Calculations on Fe6CoPd (Amm2) with DFT-PBEsol yield a DOS near E_F (about ±0.2 eV) of 0.764 states/eV per atom, a spin polarization around the Fermi energy of -53.75 % and a max. atomic spin moment m_s of 2.712 μB.

With DFT-PBEsol, we obtain for MnFe4Ni5 (P2/m) a volume of 11 Å³/atom.